crystal  space group  case  method  remark  result
γ-polytype InSe (R3m) where Br occupies 6.25% of the Se sites, dopant density 1.1 × 10²¹ cm⁻³  -  bulk layered crystal, periodic array of neutral dopants, site bound to 3 In within the top half of its layer (z axis), at the pristine r2SCAN+rVV10 lattice, dopant on a 3m site, spin-orbit coupling not included  HSE06 on r2SCAN+rVV10 geometries  not checked against measurements; another form is close in energy, and other methods may prefer it; unreliable, as the coarse k-mesh may polarize the carriers falsely; its carriers are neither clearly free nor bound  spin splitting of the valence band edge (minority minus majority) 0.025 eV
monoclinic HfO<sub>2</sub>  P2<sub>1</sub>/c, monoclinic  Li<sub>i</sub>–La<sub>Hf</sub> pair, charge +1, spin 1/2, about C1 symmetry, nucleus: Hf with 7 O at 1.99 to 2.26 Å, 2.23 Å from the atom with the most spin  DD-PBE0 on HSE06 geometries  the isotropic part lacks core polarization  isotropic ¹⁷⁷Hf hyperfine coupling a -19.3 MHz; axial ¹⁷⁷Hf hyperfine coupling b (A∥ = a + 2b) -0.81 MHz
zinc-blende ZnS  F-43m  P on S's site, charge +3, atom: Zn with 3 S at 2.20 to 2.61 Å and 1 P at 2.35 Å, 2.4 Å from the defect  r2SCAN ΔSCF  such values missed their lab check, which had only other elements  core-level Zn 2p binding-energy shift (relative to the perfect crystal) 1.50 eV; initial-state part of the Zn 2p shift (relative to the perfect crystal) 1.71 eV; final-state (screening) part of the Zn 2p shift (relative to the perfect crystal) -0.21 eV
HCl attack on a Sc(OH)<sub>2</sub>(H<sub>2</sub>O)-OSc(OH)<sub>2</sub>(H<sub>2</sub>O) cluster representing Sc<sub>2</sub>O<sub>3</sub> with Sc–O bond rupture in aqueous medium  -  3 additional explicit water molecules, 1 M preassociated etchant, incoming ligand binds to the metal first  PBE0-D3(BJ)/SMD//B3LYP-D4  this method missed its lab check; the metal has fewer neighbors than in many solids, so may react far more easily than its film; the metal may hold too few waters; ωB97M-V's barriers on metals are below measured ones; forms with a further bridge, which can be much lower, were left out  Gibbs energy barrier at 25 °C (largest rise from the reactants or any minimum reached first) 37.8 kJ/mol; log10 of the Eyring rate per bond in s⁻¹ (25 °C, 1 mol/L of preassociated etchant) 6.2
cassiterite (SnO<sub>2</sub>)  -  Ca<sub>Sn</sub>, energetically preferred configuration in each charge state  DD-r2SCAN  not checked against measurements  relaxation volume (charge -2, Fermi level at the valence band top) 12.1 Å³; relaxation volume (charge -2, Fermi level at the conduction band bottom) -5.1 Å³; slope of the formation energy with tensile biaxial strain in the (001) plane (charge -2, Fermi level at the valence band top) -203 meV/%; slope of the formation energy with tensile strain under uniaxial stress along [100] (charge -2, Fermi level at the valence band top) -40 meV/%
the gas-phase ion-pair formation e⁻ + W(O)Et4 → W(O)Et3⁺ + C2H5⁻ + e⁻  -  -  ωB97M-V//ωB97X-D3(BJ)  not checked against measurements  thermochemical threshold energy at 0 K 8.29 eV
Si₂Ge≡Si• centre near the interface of SiO<sub>2</sub> on Si<sub>0.5</sub>Ge<sub>0.5</sub>(001) pseudomorphically strained to Si  -  0.8 Å into the Si0.5Ge0.5 from interface 2, total charge 0, reaction: Si-H + HF → Si-F + H2  r²SCAN  one path at one site in one model; not checked against measurements  energy of the transition state relative to the neutral passivated site alone and HF in the gas 1.37 eV; energy of the final state relative to the neutral passivated site alone and HF in the gas -0.37 eV; reaction energy from separated reactants to separated products -0.94 eV
Al<sub>2</sub>O<sub>3</sub>/In<sub>0.5</sub>Ga<sub>0.5</sub>As(001) stack (cation-terminated substrate)  -  As atom (bonded to 1 Si at 2.41 Å, 1 Ga at 2.61 Å and 2 In at 2.67 to 2.73 Å; bonded to the added Si; 1.9 Å into the In0.5Ga0.5As from the interface) at a Ga dangling bond (backed by two As and one O) with Si in place of the Ga (charge +2; 0.9 Å into the In0.5Ga0.5As from the interface) in a stack  HSE06 ΔSCF  atoms' shifts narrowly missed their lab check; one small model of the interface; the alloy is an ordered stand-in; includes a wider rearrangement of the stack; the defect has rebonded away from its first site  core-level As 3d binding-energy shift (relative to the mean line inside the In0.5Ga0.5As without the defect) 1.21 eV
CH<sub>3</sub>C(CH<sub>2</sub>)CH<sub>3</sub>* on Al-terminated D0₂₃ (tI16) ZrAl<sub>3</sub>(110)  -  -  r2SCAN+rVV10//rev-vdW-DF2  the same calculation in rev-vdW-DF2 missed its lab check on binding energies  harmonic free energy of adsorption at 10 Pa (200 °C) 0.43 eV; harmonic free energy of adsorption at 10 Pa (300 °C) 0.70 eV; harmonic free energy of adsorption at 10 Pa (400 °C) 0.97 eV
initially clean W(110) after adsorption of 1.2 Br atoms per nm²  -  0.85 nm² surface cell  r2SCAN+rVV10  -  mean Bader charge before the modification (surface W bonded to 1 Br of the added atoms) -0.07 e; mean Bader charge after the modification (surface W bonded to 1 Br of the added atoms) 0.08 e; mean length of the intact back bonds to W before the modification (surface W bonded to 1 Br of the added atoms) 2.717 Å; mean length of the intact back bonds to W after the modification (surface W bonded to 1 Br of the added atoms) 2.740 Å
a Si vacancy near the interface of SiO2 on Si(111)  -  4.7 Å into the Si from interface 2, at a site bonded to 4 Si  HSE06  one site in one model; one charge is only metastable; this method missed its lab check  vertical level above valence band of Si (charge -1 to -2) 1.52 eV; relaxation energy after the vertical transition (charge -1 to -2) 0.19 eV; vertical level above valence band of Si (charge -2 to -1) 0.93 eV; relaxation energy after the vertical transition (charge -2 to -1) 0.40 eV; mass-weighted displacement ΔQ between the charge states (-1/-2) 6.4 amu^½ Å
Si-O bond breaking by H2O, with assistance from H<sub>3</sub>PO<sub>4</sub>, in the water-solvated Si(GeH<sub>3</sub>)<sub>3</sub>-OH cluster model of SiGe  -  with 3 extra explicit water molecules and 1 M etchant, via an associative route  PBE0-D3(BJ)/SMD//B3LYP-D4  this method missed its lab check; the change with temperature is unreliable  log10 of the Eyring rate per bond in s⁻¹ (80 °C, 1 mol/L of etchant) -0.6; log10 of the Eyring rate per bond in s⁻¹ (160 °C, 1 mol/L of etchant) -0.1
alpha-quartz SiO<sub>2</sub>  P3<sub>2</sub>21, trigonal  Zr<sub>Si</sub>–P<sub>Si</sub> pair, charge 0, spin 1/2, about C1 symmetry, nucleus: P with 4 O at 1.58 to 1.73 Å, part of the defect and with the most spin  HSE06  this charge is never the stable one  net spin on the atom (in its Voronoi cell) 0.553 electrons; net s spin on the atom (in its PAW sphere) 0.150 electrons; net p spin on the atom (in its PAW sphere) 0.193 electrons; net d spin on the atom (in its PAW sphere) 0.041 electrons
β-ZrF<sub>4</sub> (-111) surface  -  ligand transfer F* + SiBr4 → Br* + SiFBr3, which hands Br to a top Zr atom (originally bonded to 6 F), 1.80 nm² surface cell  rev-vdW-DF2//r2SCAN+rVV10  r2SCAN+rVV10 missed its lab check on barriers  activation barrier (from the adsorbed state) 0.93 eV; transition-state energy (relative to the separated reactants) 0.54 eV; reverse barrier (from the adsorbed products) 1.13 eV; overall barrier (largest rise from any state to a later one, desorption included) 0.93 eV
bare (0001) face of beta-Si<sub>3</sub>N<sub>4</sub>  -  surface Si atom (bonded to 3 N, and to N of the adsorbate; 0.3 Å below the adsorbate-free surface's top heavy atom; one of 2 alike) beside intact adsorbed SiMe2(NMe2)2, coverage = 0.67/nm2  PBEsol ΔSCF on r2SCAN+rVV10 geometries  its lab check passed, but had no case like this; the surface is metastable, as it has a lower form; at best metastable, as a reacted form is lower  core-level Si 2p3/2 binding energy (from the vacuum level of the adsorbate-free surface, calibrated to one measured line) 106.81 eV; core-level Si 2p3/2 binding-energy shift (relative to the substrate's own line) 0.08 eV
short-circuited Mo(110)/wurtzite Al<sub>0.67</sub>Sc<sub>0.33</sub>N(0001)/Mo(110) capacitor  -  8 cation planes thick, ordered alloy with zigzag chains of the rarer cation, bcc Mo strained to fit the film, single domain, with 1/3 O added for each outermost cation at its top interface, polarized toward the top interface  RPBE on r2SCAN+rVV10 geometries  not checked against measurements; an interface reacted; includes any change in the interface's reconstruction  energy change from the stoichiometric interface (relative to O2 at 0 K, uncorrected) -3.81 eV per O added
orthorhombic Sb<sub>2</sub>Se<sub>3</sub>  -  Si<sub>Se</sub>, at the 4c position, 3 × Sb at ⟨d⟩ = 2.87 Å  r2SCAN+rVV10  -  distance from the Si atom to its nearest neighbour, Se (charge +4) 2.28 Å; displacement of the Si atom from the lattice site (charge +4) 1.32 Å; distance from the Si atom to its nearest neighbour, Se (charge +2) 2.33 Å; displacement of the Si atom from the lattice site (charge +2) 0.66 Å; distance from the Si atom to its nearest neighbour, Se (charge 0) 2.42 Å; displacement of the Si atom from the lattice site (charge 0) 0.83 Å
gaseous Er2(OtBu)2(C5H5)4 in the saturated vapor over solid Er2(OtBu)2(C5H5)4  -  crystal of discrete molecules packed in P21/c, 2 f.u. in the primitive cell  r2SCAN+rVV10//rev-vdW-DF2  the same calculation in rev-vdW-DF2 missed its lab check on differences between like compounds; melting and decomposition are ignored; a very soft mode may overstate the entropy and pressure  mole fraction (at the temperature where the vapor pressure is 1 Torr) 0.037
clean cobalt (0001) surface  -  ordered monolayer of the sulfonic acid C10H5F17O3S (R-SO3H → RSO3* + ½ H2, R = 1H,1H,2H,2H-perfluorodecyl), coverage 2.72 molecules nm⁻², 1 per surface cell  rev-vdW-DF2  -  number of gauche bonds in the tails 0 per cell; mean number of bonds to the surface 3 per molecule; mean bond length from the molecule's O to the surface's Co 2.11 Å
clean θ-TaN(0001) (Ta-terminated)  -  ordered monolayer of the carboxylic acid C7H6O2 (R-COOH → RCOO* + ½ H2, R = phenyl), coverage 4.48 molecules nm⁻², 2 per surface cell  optB88-vdW on rev-vdW-DF2 geometries  not checked against measurements; the uncoated surface has a lower, rebuilt form; a carboxylate has bent over, and binds through its carbon too; a packing with broken molecules is lower, so the layer may not last  reaction energy per molecule (from the uncoated surface and the gas, negative if favourable) -3.59 eV
ZB AlN containing 12.5% magnesium and 4.17% tungsten (cation basis)  -  cell and ions relaxed to zero stress, single Al<sub>40</sub>Mg<sub>6</sub>W<sub>2</sub>N<sub>48</sub> SQS cell  r2SCAN+rVV10  the same calculation in HSE06 missed its lab check  calculated band gap (counting any defect levels) 1.27 eV
amorphous In-Ga-Zn oxide (In:Ga:Zn = 1:1:2)  -  Zn atom (bonded to 4 O; 3.53 Å from the defect) at an O vacancy holding one H (charge -1; as H on metal; the missing O was bonded to 1 In and 3 Zn; nearest metals Zn at 1.7 Å, In at 1.8 Å, Zn at 2.2 Å, Zn at 2.5 Å and Zn at 3.5 Å)  r²SCAN  not checked against measurements; a learned potential made the glass; it may ionize in a larger cell; metals trap two of the electrons, and in HSE06 such forms are almost never as stable as charge +1; without the cell's charged background, about 0.2 eV higher per unit of positive charge; with the core hole its sign may differ  initial-state Zn 1s binding-energy shift (relative to its element's mean in the defect-free film) 0.27 eV; initial-state Zn 1s binding-energy shift (relative to the same atom without the defect) 0.03 eV
Ti-doped Σ13 (510)[001] symmetric tilt GB in fcc Al  -  substitutional at Al site, 0.82 solute atoms/nm²  PBEsol + Landauer transport  the same calculation in r2SCAN missed its lab check on pure metals' clean boundaries; may not be converged  specific resistance added to the clean boundary's 0.082 fΩ m²; specific resistance 0.349 fΩ m²; mean electron reflection probability 34.9 %; Landauer conductance per area 0.9977 ×10¹⁵ S/m²
O vacancy near the interface of amorphous HfO<sub>2</sub> on monolayer WS<sub>2</sub>  -  a-HfO<sub>2</sub> side, 1.6 Å from interface 2, site with 3 Hf nearest neighbors  HSE06+D3(BJ)  one site in one model; one charge is only metastable; the defect moves or rebonds away from this site; not converged with the cell's size; a lower structure may be missing; this method missed its lab check; includes rebonding  mass-weighted displacement ΔQ between the charge states (+2/0) 14.8 amu^½ Å